[r2SCAN] VPt₆Sb [P4/mmm, tetragonal]: V 3d projected DOS at the Fermi level (states/eV per V atom) = 1.26, Pt 5d projected DOS at the Fermi level (states/eV per Pt atom) = 0.60, Sb 5s projected DOS at the Fermi level (states/eV per Sb atom) = 0.041, Sb 5p projected DOS at the Fermi level (states/eV per Sb atom) = 0.35
[r2SCAN] SrMnAs2 [P4/nmm]: Sr 4d projected DOS at the Fermi level (states/eV per Sr atom) = 0.21, Mn 3d projected DOS at the Fermi level (states/eV per Mn atom) = 0.016, As 4s projected DOS at the Fermi level (states/eV per As atom) = 0.008, As 4p projected DOS at the Fermi level (states/eV per As atom) = 0.21
[r2SCAN] Sr₂La₂MgRu₃O₁₂ [P2₁/c, monoclinic]: Sr 4d projected DOS at the Fermi level (states/eV per Sr atom) = 0.014, La 5d projected DOS at the Fermi level (states/eV per La atom) = 0.016, La 4f projected DOS at the Fermi level (states/eV per La atom) = 0.007, Ru 4d projected DOS at the Fermi level (states/eV per Ru atom) = 0.60, O 2p projected DOS at the Fermi level (states/eV per O atom) = 0.067
[r2SCAN] V₅Ga₅Al₂ [C2/m, monoclinic]: V 3d projected DOS at the Fermi level (states/eV per V atom) = 0.62, Ga 4s projected DOS at the Fermi level (states/eV per Ga atom) = 0.051, Ga 4p projected DOS at the Fermi level (states/eV per Ga atom) = 0.15, Al 3p projected DOS at the Fermi level (states/eV per Al atom) = 0.079
[r2SCAN] MgRhAgIn [F4̄3m, cubic]: Rh 4d projected DOS at the Fermi level (states/eV per Rh atom) = 0.73, Ag 4d projected DOS at the Fermi level (states/eV per Ag atom) = 0.061, In 5s projected DOS at the Fermi level (states/eV per In atom) = 0.071, In 5p projected DOS at the Fermi level (states/eV per In atom) = 0.52
[r2SCAN] Ti₈CrBi₂ [Immm, orthorhombic]: Ti 3d projected DOS at the Fermi level (states/eV per Ti atom) = 0.77, Cr 3d projected DOS at the Fermi level (states/eV per Cr atom) = 0.39, Bi 6s projected DOS at the Fermi level (states/eV per Bi atom) = 0.006, Bi 6p projected DOS at the Fermi level (states/eV per Bi atom) = 0.088
[r2SCAN] SrPd₅Sn₃ [Cmcm, orthorhombic]: Sr 4d projected DOS at the Fermi level (states/eV per Sr atom) = 0.42, Pd 4d projected DOS at the Fermi level (states/eV per Pd atom) = 0.25, Sn 5s projected DOS at the Fermi level (states/eV per Sn atom) = 0.062, Sn 5p projected DOS at the Fermi level (states/eV per Sn atom) = 0.57
[r2SCAN] La₂Rh₄PtAs₃ [P4̄m2, tetragonal]: La 5d projected DOS at the Fermi level (states/eV per La atom) = 0.36, La 4f projected DOS at the Fermi level (states/eV per La atom) = 0.080, Rh 4d projected DOS at the Fermi level (states/eV per Rh atom) = 0.39, Pt 5d projected DOS at the Fermi level (states/eV per Pt atom) = 0.42, As 4s projected DOS at the Fermi level (states/eV per As atom) = 0.024, As 4p projected DOS at the Fermi level (states/eV per As atom) = 0.32